[optB86b-vdW] parallel-oriented WS2 bilayer during a lateral shift of its top layer from AbA BcB to AbA CaC stacking, in-plane lattice strained -2% along both axes, site letters run upward, cations lowercase and anions uppercase (remark: the same calculation in r2SCAN+rVV10 missed its lab check; sensitive to the choice of valence shells): width of a shear domain wall in the Frenkel–Kontorova model = 4.68 nm
[r2SCAN+rVV10] parallel-oriented MoSe2 bilayer during a lateral shift of its top layer from AbA BcB to AbA CaC stacking, P⊥ = 1 GPa, sites bottom → top, anions uppercase (remark: this method missed its lab check): width of a shear domain wall in the Frenkel–Kontorova model = 3.42 nm
[optB86b-vdW] 180°-twisted (antiparallel) ZrSe2 bilayer whose stacking slides from AbC AcB to AbC BaC, in-plane lattice strained -4% along both axes, site letters run upward, cations lowercase and anions uppercase (remark: the same calculation in r2SCAN+rVV10 missed its lab check; rough, as the gap is nearly or fully closed; sensitive to the choice of valence shells): width of a shear domain wall in the Frenkel–Kontorova model = 4.31 nm
[r2SCAN+rVV10] parallel-aligned bilayer H-MoTe2 during the sliding transition from AbA-BcB to AbA-CaC, P⊥ = 4 GPa, sites bottom → top, anions uppercase (remark: this method missed its lab check): width of a shear domain wall in the Frenkel–Kontorova model = 2.17 nm
[DFT-LDA] an antiparallel bilayer of SnSe2 sliding from AbC AcB to AbC BaC stacking, at +2% biaxial strain, sites lettered from the bottom, anions in capitals (remark: the same calculation in r2SCAN+rVV10 missed its lab check): width of a shear domain wall in the Frenkel–Kontorova model = 2.37 nm
[r2SCAN+rVV10] 180°-twisted (antiparallel) SnS2 bilayer whose stacking slides from AbC AcB to AbC BaC, in-plane lattice strained +2% along both axes, site letters run upward, cations lowercase and anions uppercase (remark: this method missed its lab check): width of a shear domain wall in the Frenkel–Kontorova model = 3.53 nm
[r2SCAN+rVV10] parallel bilayer BN on the sliding pathway with initial state Ab Bc and final state Ab Ca, P⊥ = 2 GPa, sites bottom → top, anions uppercase (remark: this method missed its lab check): width of a shear domain wall in the Frenkel–Kontorova model = 5.48 nm
[rev-vdW-DF2] 180°-twisted (antiparallel) HfS2 bilayer whose stacking slides from AbC AcB to AbC BaC, in-plane lattice strained -2% along both axes, site letters run upward, cations lowercase and anions uppercase (remark: the same calculation in r2SCAN+rVV10 missed its lab check; sensitive to the choice of valence shells): width of a shear domain wall in the Frenkel–Kontorova model = 4.87 nm